We ran PBE0-D3(BJ) on the gas-phase reaction SnHBr3 → SnBr3 + H and found that its Sn-H distance to the leaving ligand in the reactant is 1.698 Å, its total Wiberg-Mayer bond order to the leaving ligand is 0.86, its relaxed force constant of the bond that breaks is 228 N/m, its Bader charge on the leaving ligand in the reactant is -0.27 e and its electronic dissociation energy to unrelaxed fragments is 280 kJ/mol. When Ta (tantalum) [Im3̄m] (under a constant hydrostatic pressure of 8 GPa, in tension along [111], other stresses relaxed, stress and strain counted from the hydrostatic state) is calculated with r²SCAN (remark: past the first instability in r2SCAN), the true tensile stress (at 22.5% tensile strain) is 27.6 GPa, the true tensile stress (at 25% tensile strain) is 29.7 GPa, the true tensile stress (at 27.5% tensile strain) is 31.7 GPa, the true tensile stress (at 30% tensile strain) is 33.1 GPa, the true tensile stress (at 32.5% tensile strain) is 34.1 GPa and the true tensile stress (at 35% tensile strain) is 34.8 GPa. When one zinc atom incorporated at the ruthenium lattice site 2.2 Å below the ruthenium/silicon-terminated (110) surface of RuSi with the CsCl-type structure is calculated with BEEF-vdW on rescaled rev-vdW-DF2 geometries (remark: the same calculation in rev-vdW-DF2 missed its lab check on pure metals), the substitution energy (Zn taken from solid Zn, Ru returned to solid Ru) is 2.19 eV and the segregation energy (from the like site 4.2 Å deep, negative if this site is favored) is -0.68 eV. We ran rev-vdW-DF2//r2SCAN+rVV10 on HBr on a free-standing MoS₂ monolayer (coverage 0.72 per nm², intact) (remark: not checked against measurements) and found that its adsorption energy (negative if bound) is -0.18 eV. We ran RPBE//r2SCAN+rVV10 on the reaction NH3(g) + CH3* → NH2* + CH4(g) (exchange with a surface group; the molecule's H atom bonds to the surface group's C atom, and the rest of the molecule stays on the surface) at a surface Ga atom on otherwise hydrogen-covered GaN(0001) surface (H on three top atoms in four, a neighbouring Ga bears H, 1.05 nm² cell) (remark: not checked against measurements) and found that its activation barrier (from the adsorbed state) is 1.49 eV, its transition-state energy (relative to the separated reactants) is 0.36 eV and its reverse barrier (from the adsorbed products) is 0.39 eV. When one Ne atom in a-SiO₂ with OH:Si = 1:6 (Si₃₆O₇₅H₆ cell) (at one cell's lowest site, centred 3.03 Å from the nearest atom of the undisturbed glass, closest contact Ne to O 3.04 Å, at rest) is calculated with r2SCAN+rVV10 (remark: the glass is a bond-switching model), the Bader charge of Ne is -0.01 e, the largest displacement of an atom of the glass is 0.02 Å and the strain energy of the glass is 0.00 eV. When the sublimation Cu4(hmds)4(s) → Cu4(hmds)4(g) (molecular crystal, space group P2/c, 2 formula units per primitive cell) is calculated with r2SCAN-D4//rev-vdW-DF2 (remark: the same calculation in rev-vdW-DF2 missed its lab check on differences between like compounds), the static sublimation energy (no vibrations) is 164.9 kJ/mol, the sublimation enthalpy at 298 K (estimated as the static energy minus 2RT) is 160.0 kJ/mol and the D4 dispersion part of the static sublimation energy is 127.7 kJ/mol. When the reaction Ru(C6H6)(chd)* → Ru(cyclo[CCHCHCHCHCH])(chd)* + H* on Ru(0001) precovered with 1.3 C6H6 per nm² (1.59 nm² cell, chd: 1,3-cyclohexadiene) is calculated with harmonic transition-state theory on RPBE//rev-vdW-DF2 (remark: the barrier may be too high, as the path starts above the reactants' lowest state), the log10 of the backward rate constant in s⁻¹ (300 °C, per site at unit coverages) is -3.7.